First-principles data

β-gallia, titanium-on-gallium substitution (TiGa), octahedral Ga site, charge +1
functional: HSE06
5th to 6th shortest Ti–O interatomic distance: 2.10 Å
Ti–O stretching force constant for the 5th to 6th nearest O atoms: 0.7 eV/Å²

C at the Σ7 (21-30)[0001] symmetric tilt grain boundary in hcp Ru, interstitial, 3.28 solute atoms per nm²
functional: LAK + Landauer transport
remark: the same calculation in r2SCAN missed its lab check on pure metals' clean boundaries; may not be converged
additional specific resistance due to the solute: 0.107 fΩ m²
RA: 0.686 fΩ m²
mean electron reflection probability: 50.1 %
areal Landauer conductance: 0.7310 ×10¹⁵ S/m²

aluminium oxide, O recoil, corundum structure, bonded to 4 Al, 190-atom cell at 0 K, kicked about 3° off the line of one of its bonds, away from that neighbour, 45° from pointing at a bonded neighbour, 60° from the c axis, on a line that passes 1.0 Å from the O atom 4.5 Å ahead, one trajectory after a recoil of 35.7 eV
functional: r2SCAN molecular dynamics
E_pot(t = 28.14 fs) − E_pot(perfect crystal): 23.48 eV
E_pot(t = 41.01 fs) − E_pot(perfect crystal): 25.29 eV
E_pot(t = 62.95 fs) − E_pot(perfect crystal): 24.39 eV
E_pot(t = 92.64 fs) − E_pot(perfect crystal): 22.36 eV
E_pot(t = 140.79 fs) − E_pot(perfect crystal): 22.31 eV
E_pot(t = 208.53 fs) − E_pot(perfect crystal): 20.11 eV

C2H2 adsorbed on Rh(111) precovered with 4.0 N per nm², 1.01 nm² cell
functional: rev-vdW-DF2
d_min(C–Rh), adsorbate C to surface Rh: 2.00 Å
d(C–H) in the adsorbate: 1.10 Å
d(C–C) in the adsorbate: 1.38 Å

MnBr(CO)4⁻ formation from gaseous MnBr(CO)5 by electron-induced dipolar dissociation with loss of CO⁺
functional: B2GP-PLYP-D3(BJ)//ωB97X-D3(BJ)
remark: not checked against measurements; spin-contaminated
Eth (thermochemical, 0 K): 13.39 eV

atomic C adlayer on Si-terminated NbSi2(10-12), 1.53 nm² cell
functional: rev-vdW-DF2
remark: the surface itself rearranges; at best metastable in rev-vdW-DF2; lies above a mixture of thinner and denser layers in rev-vdW-DF2
WF at 7.8 per nm²: 4.85 eV
Bader net charge per adsorbed species (mean) at 7.8/nm²: -2.04 e
WF at 9.1 per nm²: 4.89 eV
Bader net charge per adsorbed species (mean) at 9.1/nm²: -2.05 e
WF at 9.8 per nm²: 4.71 eV
Bader net charge per adsorbed species (mean) at 9.8/nm²: -2.06 e

baddeleyite-type hafnium dioxide, oxygen–sulfur complex (O_i–S_O), charge -2, on the O site with 3 Hf at 2.04 to 2.14 Å, atom: S with 5 Hf at 2.40 to 3.07 Å and 9 O at 2.60 to 3.01 Å, part of the defect
functional: r2SCAN ΔSCF
remark: such values missed their lab check, which had only other elements
S 2p core-level binding energy shift relative to substitutional S on the O site in charge state 0: -0.51 eV
initial-state contribution to the S 2p core-level shift relative to substitutional S on the O site in charge state 0: -0.45 eV
final-state screening term in ΔEB(S 2p) relative to S_O(q = 0): -0.06 eV

amorphous 4:1:1 indium-gallium-zinc oxide, O atom (bonded to 3 In; 2.99 Å from the defect) at an O vacancy (charge 0; the missing O was bonded to 3 In and 1 Zn; nearest metals In at 1.9 Å, In at 2.0 Å, In at 2.4 Å, Zn at 2.7 Å and Ga at 3.6 Å)
functional: r2SCAN
remark: such values missed their lab check; a learned potential made the glass; it may ionize in a larger cell
¹⁷O quadrupole coupling C_Q (eQV_zz/h): 4.20 MHz
asymmetry parameter of the nuclear quadrupole interaction: 0.28

Si–O scission in Si(OH)3-OH by HF(aq), 3 further explicit waters, etchant at 1 mol/L, associative path
functional: r2SCAN-D4/SMD//B3LYP-D4
remark: this method missed its lab check; the change with temperature is unreliable
log10(k_Eyring/s⁻¹) per bond at 80 °C with 1 mol/L etchant: 2.8

interstitial H in amorphous Ga-Zn oxide (Ga:Zn = 2:1), charge +1, as a hydroxyl whose O is bonded to Ga at 1.89 Å, Zn at 1.95 Å, with the next O 1.91 Å from H
functional: r2SCAN
remark: a learned potential made the glass; this method's wavenumbers just missed their lab check
harmonic O-H stretching frequency: 3656 cm^-1
interatomic distance of the O–H bond: 0.968 Å
Bader charge on H: 0.61 e

the reaction Ti(CH3)Cl3* + SiH3* → Ti(CH3)Cl2* + SiH3Cl* on Si-terminated C49-TiSi2(021) (axes a < c < b)
functional: RPBE//rev-vdW-DF2
remark: this method puts whole depositions too far uphill; the surface itself rearranges
reaction energy for separately adsorbed reactants and products: 0.55 eV

F-exchanged OH,H-co-terminated Si(100)-(2×1) (one OH and one H per dimer, every OH on the same side of the row) with 1.7 OH per nm² converted to F, removal of one surface atom as SiF2(g), 1.18 nm² cell
functional: r2SCAN+rVV10
remark: not checked against measurements; an upper bound
ΔE_removal at the most favorable site found, with any ligands drawn from the surface: 5.15 eV